DFT results

CoNi2Cu (Pmm2), (110) surface, 4.0 Å film by WC -> vacuum work function 5.08 eV